Simulation summary

Na₄Al₃GaP₄H₄ [Cm, no. 8] / HSE06 (remark: doubtful: it includes the strain energy of another functional's geometry) / mixing enthalpy with respect to P63mc NaAlPH and P63mc NaGaPH: 0.628 meV atom⁻¹